Computed values

formula; symmetry; functional; remark; energy of mixing from SrAcO2I and SrYO2I in the I4mm structure [meV/atom]
Sr2AcYO4I2; Amm2; DFT (PBEsol); doubtful: the cell and its end members may not have kept one structure; -2.691